Computed values

r2SCAN run on monoclinic Sc3CuSe (scandium copper selenide) [C2/m] finished: mean Bader basin volume (Sc) = 15.4 Å³, mean Bader basin volume (Cu) = 24.6 Å³, mean Bader basin volume (Se) = 28.2 Å³